When the reaction of Zn(C2H5)2 with SiH4 to form Zn(C2H5)(SiH3) and C2H6 in the gas phase is calculated with CCSD(T)//ωB97X-D3(BJ) (remark: not checked against measurements; its basis overbinds saddles with such heavy atoms, so the barrier is probably too low), the activation enthalpy at 298 K (from separated reactants, singlet path) is 167.9 kJ/mol.

We ran r2SCAN-D4//PBE0-D3(BJ) on the gas-phase reaction Ti(OiPr)4 + H2O → Ti(OH)(OiPr)3 + iPrOH (remark: not checked against measurements; the saddle lies below the separated products; the barrier from the reactants' complex may be much higher) and found that its activation enthalpy at 298 K (one step, from separated reactants) is 3.8 kJ/mol.

We ran ωB97M(2)//PBE0-D3(BJ) on the gas-phase reaction SnMe3(OtBu) → SnMe3(OH) + Me2C=CH2 (remark: not checked against measurements) and found that its activation enthalpy at 298 K (one step) is 249.4 kJ/mol.

When the gas-phase reaction AlMe2(OiPr) + HF → AlMeF(OiPr) + CH4 is calculated with PBE0-D3(BJ) (remark: not checked against measurements; the reactants first form a complex; the barrier from the reactants' complex may be much higher), the activation enthalpy at 298 K (one step, from separated reactants) is -24.7 kJ/mol and the activation entropy at 298 K and 1 bar (one step, from separated reactants) is -148 J/(mol K).

When the gas-phase reaction AsH2Cl → AsH + HCl is calculated with ωB97M-V//PBE0-D3(BJ) (remark: not checked against measurements; spin-contaminated; the products need a change of spin), the activation enthalpy at 298 K (one step) is 228.8 kJ/mol, the Gibbs energy of activation at 298 K and 1 bar (one step) is 225 kJ/mol, the Gibbs energy of activation at 500 K and 1 bar (one step) is 222 kJ/mol and the Gibbs energy of activation at 700 K and 1 bar (one step) is 220 kJ/mol.

We ran PBE0-D3(BJ) on the gas-phase reaction SiMe(OMe)3 → SiHMe(OMe)2 + HCHO (remark: not checked against measurements) and found that its activation enthalpy at 298 K (one step) is 292.0 kJ/mol and its activation entropy at 298 K and 1 bar (one step) is -22 J/(mol K).

We ran ωB97M-V//ωB97X-D3(BJ) on the gas-phase reaction WF6 + Si(OH)(CH3)(OSiH3)2 → W(OSi(CH3)(OSiH3)2)F5 + HF (second reactant: a molecular model of a silanol beside a methyl; surface modeled: a low-k organosilicate) (remark: not checked against measurements) and found that its activation enthalpy at 298 K (from separated reactants, singlet path) is 45.2 kJ/mol.

We ran r2SCAN-D4//PBE0-D3(BJ) on the gas-phase reaction Rh(Me-amd)(cod) + H2 → RhH(cod) + HMe-amd (Me-amd: N,N'-dimethylacetamidinato, cod: 1,5-cyclooctadiene) (remark: not checked against measurements; the saddle lies below the separated products; oxidative addition wasn't searched) and found that its activation enthalpy at 298 K (one step, from separated reactants) is 61.4 kJ/mol.